* BaSrNi (No. 11): r²SCAN+rVV10 density 3.78 g/cm³